Calculated properties

HSE06 gives NNi$_{3}$Sn (Pm$\bar{3}$m) (under biaxial strain of -3% in the (111) plane) a D(E) averaged from about 0.2 eV below to about 0.2 eV above E$_{F}$ of 0.265 states/eV per atom.